the bismuth oxyselenide(101) surface in I4/mmm, #139 (t_film = 7.5 Å) was studied in PBE+D3(BJ), where its EA equals 3.02 eV.